CaPdO₃ (P6₃22) by EV93 (remark: doubtful) → harmonic mean of the directional hole effective masses 3.078 m0